Within r²SCAN with a full core hole, an O atom (of a hydroxyl; neighbours In at 2.06 Å (which has 6 O), In at 2.42 Å (5 O); H at 0.983 Å; 0.98 Å from the defect) at interstitial H (charge +1; as a hydroxyl; nearest metals Ga at 2.4 Å, In at 2.6 Å, Zn at 2.9 Å, In at 3.1 Å and In at 3.2 Å) in a-InGaZnO (In:Ga:Zn = 5:1:6) (smeared by 1 eV, energy axis anchored to the peak position measured for ZnO) (remark: such values missed their lab check; a learned potential made the glass) is found to have an oxygen K-edge XAS onset (0.25 Mb cross-section threshold) of 532.50 eV, an intensity-weighted mean energy of the O K-edge absorption (528–548 eV) of 539.12 eV, a position of the 1st of 3 absorption peaks at the O K edge of 533.6 eV, a position of the 2nd of 3 oxygen K-edge absorption peaks of 538.1 eV and an O K-edge XANES peak position (peak 3 of 3) of 544.1 eV. Within r²SCAN with half a core hole, an O atom (neighbours Ga at 1.83 Å (which has 5 O), Ga at 1.86 Å (5 O), In at 2.17 Å (6 O)) in amorphous In-Ga oxide (In:Ga = 1:2) (defect-free, quenched sample 6, 1 eV broadening, energy scale calibrated to ZnO's measured peak) (remark: such values missed their lab check; a learned potential made the glass) is found to have an oxygen K-edge XAS onset (0.25 Mb cross-section threshold) of 532.53 eV, an intensity-weighted mean energy of the O K-edge absorption (528–548 eV) of 539.48 eV, a position of the 1st of 2 absorption peaks at the O K edge of 534.5 eV and a position of the 2nd of 2 oxygen K-edge absorption peaks of 540.4 eV. An O atom (neighbours Ga at 1.88 Å (which has 5 O), Ga at 1.91 Å (5 O), In at 2.20 Å (6 O), In at 2.46 Å (6 O)) in amorphous In-Ga mixed oxide with a molar In-to-Ga ratio of 2:1 (pristine, quenched model 7, 1 eV broadening, energies calibrated against the measured ZnO peak) was studied in r²SCAN with a full core hole (remark: such values missed their lab check; a learned potential made the glass), where its oxygen K-edge XAS onset (0.25 Mb cross-section threshold) equals 532.43 eV, its intensity-weighted mean energy of the O K-edge absorption (528–548 eV) equals 538.95 eV, its position of the 1st of 3 absorption peaks at the O K edge equals 534.2 eV, its position of the 2nd of 3 oxygen K-edge absorption peaks equals 538.8 eV and its O K-edge XANES peak position (peak 3 of 3) equals 541.9 eV. Within LAK with a full core hole on r²SCAN geometries, an O atom (neighbours Zn at 1.96 Å (which has 4 O), Zn at 1.98 Å (4 O), Zn at 2.13 Å (4 O), In at 2.17 Å (5 O); 2.84 Å from the defect) at an O vacancy (charge 0; the missing O was bonded to 4 Zn; nearest metals Zn at 1.7 Å, Zn at 1.9 Å, Zn at 2.1 Å, Zn at 2.8 Å and Zn at 2.9 Å) in amorphous In-Zn mixed oxide with a molar In-to-Zn ratio of 1:5 (smeared by 1 eV, energy axis anchored to the peak position measured for ZnO) (remark: such values missed their lab check; a learned potential made the glass; it may ionize in a larger cell) is found to have an oxygen K-edge XAS onset (0.25 Mb cross-section threshold) of 531.61 eV, an intensity-weighted mean energy of the O K-edge absorption (528–548 eV) of 538.30 eV, a position of the 1st of 5 absorption peaks at the O K edge of 532.7 eV, a position of the 2nd of 5 oxygen K-edge absorption peaks of 534.0 eV, an O K-edge XANES peak position (peak 3 of 5) of 537.9 eV and a X-ray absorption peak energy E_p (O K edge, 4th of 5 peaks) of 542.7 eV. Within r²SCAN with half a core hole, an O atom (neighbours In at 2.07 Å (which has 6 O), In at 2.07 Å (6 O), In at 2.15 Å (6 O)) in amorphous In-Zn mixed oxide with a molar In-to-Zn ratio of 5:1 (pristine, quenched model 2, 1 eV broadening, energies calibrated against the measured ZnO peak) (remark: such values missed their lab check; a learned potential made the glass) is found to have an oxygen K-edge XAS onset (0.25 Mb cross-section threshold) of 531.35 eV, an intensity-weighted mean energy of the O K-edge absorption (528–548 eV) of 538.09 eV, a position of the 1st of 4 absorption peaks at the O K edge of 534.0 eV, a position of the 2nd of 4 oxygen K-edge absorption peaks of 537.5 eV, an O K-edge XANES peak position (peak 3 of 4) of 543.0 eV and a X-ray absorption peak energy E_p (O K edge, 4th of 4 peaks) of 545.8 eV. An O atom (neighbours Ga at 1.81 Å (which has 4 O), In at 2.07 Å (5 O), In at 2.13 Å (6 O); 3.73 Å from the defect) at an O vacancy (charge 0; the missing O was bonded to 2 In, 1 Ga and 1 Zn; nearest metals Ga at 1.5 Å, In at 2.1 Å, In at 2.6 Å, Zn at 2.9 Å and Zn at 3.0 Å) in amorphous In-Ga-Zn oxide (In:Ga:Zn = 3:2:1) (1 eV broadening, energy scale calibrated to ZnO's measured peak) was studied in r²SCAN with half a core hole (remark: such values missed their lab check; a learned potential made the glass), where its oxygen K-edge XAS onset (0.25 Mb cross-section threshold) equals 531.53 eV, its intensity-weighted mean energy of the O K-edge absorption (528–548 eV) equals 539.14 eV, its position of the 1st of 4 absorption peaks at the O K edge equals 534.8 eV, its position of the 2nd of 4 oxygen K-edge absorption peaks equals 536.6 eV, its O K-edge XANES peak position (peak 3 of 4) equals 538.2 eV and its X-ray absorption peak energy E_p (O K edge, 4th of 4 peaks) equals 541.4 eV. An O atom (neighbours Ga at 1.82 Å (which has 4 O), Ga at 1.86 Å (5 O), In at 2.09 Å (5 O)) in amorphous In-Ga mixed oxide with a molar In-to-Ga ratio of 1:1 (pristine, quenched model 6, 1 eV broadening, energies calibrated against the measured ZnO peak) was studied in LAK with a full core hole on r²SCAN geometries (remark: such values missed their lab check; a learned potential made the glass), where its oxygen K-edge XAS onset (0.25 Mb cross-section threshold) equals 532.88 eV, its intensity-weighted mean energy of the O K-edge absorption (528–548 eV) equals 538.51 eV, its position of the 1st of 3 absorption peaks at the O K edge equals 536.2 eV, its position of the 2nd of 3 oxygen K-edge absorption peaks equals 538.5 eV and its O K-edge XANES peak position (peak 3 of 3) equals 544.6 eV. An O atom (neighbours Ga at 1.81 Å (which has 4 O), Ga at 1.86 Å (4 O), Ga at 2.11 Å (5 O)) in amorphous In-Ga mixed oxide with a molar In-to-Ga ratio of 1:5 (pristine, quenched model 6, 1 eV broadening, energies calibrated against the measured ZnO peak) was studied in LAK with a full core hole on r²SCAN geometries (remark: such values missed their lab check; a learned potential made the glass), where its oxygen K-edge XAS onset (0.25 Mb cross-section threshold) equals 532.53 eV, its intensity-weighted mean energy of the O K-edge absorption (528–548 eV) equals 539.09 eV, its position of the 1st of 3 absorption peaks at the O K edge equals 534.2 eV, its position of the 2nd of 3 oxygen K-edge absorption peaks equals 539.7 eV and its O K-edge XANES peak position (peak 3 of 3) equals 544.8 eV.